DFT results

SF6 adsorbed on bare β-Si3N4(0001), coverage 0.67 per nm², intact
functional: r2SCAN+rVV10
remark: the surface is metastable, as it has a lower form; at best metastable, as a reacted form is lower in r2SCAN+rVV10
shortest bond from adsorbate F to surface Si: 1.92 Å
largest Δr(S–F) upon adsorption: 0.147 Å

MoF₆ on Si-terminated tetragonal MoSi₂(112) in the presence of preadsorbed iodine (4.8 × 10¹⁴ atoms/cm²), 1.24 nm² cell
functional: rev-vdW-DF2
remark: the surface itself rearranges; the layer rearranges into a higher form than its reference, and a lower one may exist; a ligand has nearly left the adsorbed molecule
shortest F–Si bond length between adsorbate and surface: 1.69 Å
longest Mo–F bond in the adsorbed species: 2.37 Å